formula, symmetry, case, functional, result, measured
rutile TiO2, P42/mnm, +2.4% biaxial strain in the (110) plane, DFT (PBE), strain normal to the (110) plane -0.828 %, -
4H-Si, P63/mmc, -, Tersoff (force field), elastic constant C44 45.39 GPa; Poisson's ratio (Hill average) 0.275; Vickers hardness (empirical estimate) 7.832 GPa; longitudinal speed of sound in a polycrystal 8.469 km/s; transverse speed of sound in a polycrystal 4.720 km/s; elastic Debye temperature 576.1 K, "Si (Fd-3m): Vickers hardness = 11.7 GPa (175 g load), transverse speed of sound = 5.39 km/s (single crystal); Si (diamond structure, Fd-3m): longitudinal speed of sound = 8433 m/s; Si (phase not stated): Poisson's ratio = 0.22 (single crystal, listed for {111} silicon), Debye temperature = 658 K (1 to 100 K, calorimetric)"